Crystal	Space group	System	Functional	Remark	Result
ZrPt5Zn4	P4/mmm	(110) surface, 8.2 Å film	LDA	doubtful: it includes the strain energy of another functional's geometry	surface energy γ 2.27 J/m2
Bi6MoO12	R-3	Ge substituting for Bi, 1 in 18	HSE06	-	energy of substitution -0.76 eV
monoclinic MgCdSeTe	Cc	-	LDA	-	theoretical bandgap 1.15 eV
tetragonal Bi<sub>2</sub>O<sub>2</sub>Te	I4/mmm	Nb<sub>Bi</sub> defect, 1 in 10	LDA	-	near-Fermi-level density of states (DOS, window half-width ≈ 0.4 eV) 0.257 states/eV per atom
NaMgLaTeO6	P21/m	V substituting for Te, 1 in 4	r²SCAN	-	onset energy of strong light absorption (abs. coeff. 10/μm) 3.865 eV; power reflection coefficient at 589 nm 10.25 %; n(589 nm) 1.934; absorption index k at 589 nm 0.105; n(193 nm) 1.994; absorption index k at 193 nm 0.560
(110) cubic YScIrZn surface	F-43m	9.5 Å film	HSE06	-	electron work function 3.33 eV
tetragonal Nb<sub>4</sub>Ru<sub>5</sub>Zn	P4/mmm	-	LDA	doubtful: it includes the strain energy of another functional's geometry	ΔE<sub>f</sub> -0.21 eV/atom
L12 TaCo<sub>3</sub>	-	-	r²SCAN	-	near-Fermi-level density of states (DOS, window half-width ≈ 0.4 eV) 0.803 states/eV per atom
BaCa2Au2	Cmc21	-	HSE06	-	near-Fermi-level density of states (DOS, window half-width ≈ 0.4 eV) 0.580 states/eV per atom
(100) orthorhombic V<sub>3</sub>C surface	Pmmn	10.4 Å film	LDA	doubtful: it includes the strain energy of another functional's geometry	surface energy γ 3.06 J/m2
Ti4AlN3	P63/mmc	Cr substituting for Al, 25% Cr	rev-vdW-DF2+U	-	net spin magnetization integrated over the cell 3.038 μB; largest local spin magnetic moment μ<sub>spin</sub> 3.770 μB
monoclinic MgGe<sub>2</sub>I<sub>6</sub>	C2/m	nanosheet, 1 layer	rVV10	-	ionization potential (IP) 6.02 eV
monoclinic Co<sub>10</sub>CuNi	Cm	-	OFR2	doubtful: it includes the strain energy of another functional's geometry	ΔH<sub>mix</sub> relative to Co<sub>5</sub>Ni (Amm2) and Co<sub>5</sub>Cu (Amm2) 7.182 meV atom⁻¹
orthorhombic Pt<sub>2</sub>Cu<sub>5</sub>Ge	Pbam	-	r²SCAN	-	ΔE<sub>f</sub> -0.19 eV/atom
tetragonal HfCuAl<sub>2</sub>	P4/mmm	Cu<sub>Hf</sub><sup>×</sup> defect, 32-atom cell	r²SCAN+SOC	-	near-Fermi-level density of states (DOS, window half-width ≈ 0.4 eV) 0.360 states/eV per atom
monoclinic TiCl<sub>3</sub>	C2/c	-	r²SCAN+D3(BJ)	-	average layer spacing d<sub>avg</sub> 5.880 angstrom